Computed values

HfZrO4 in Pc, Sr on Hf's site next to Ta on Hf's site, polar orthorhombic phase, Hf and Zr in alternate (001) planes, charge 0, spin 1/2, about C1 symmetry, nucleus: Zr with 7 O at 2.03 to 2.29 Å, 4.01 Å from the atom with the most spin by DD-PBE0 on HSE06 geometries (remark: this charge is never the stable one; the isotropic part lacks core polarization) => anisotropic component (A∥ − A$_{iso}$)/2 of the ⁹¹Zr hyperfine tensor -5.27 MHz
HCOOH* → COOH* + H* step on the (10$\bar{1}$5) facet of Ru precovered with 1.2 DMPD per nm², 1.69 nm² cell, dmpd: 2,4-dimethylpentadienyl by optB88-vdW//rev-vdW-DF2 (remark: the same calculation in rev-vdW-DF2 missed its lab check on clean surfaces' barriers; the clean surface was searched harder than the layer; the clean surface's cell may differ in width; the clean surface's value is doubtful) => transition-state destabilisation relative to the clean surface, both energies referenced to the gas (positive = less stable) 0.17 eV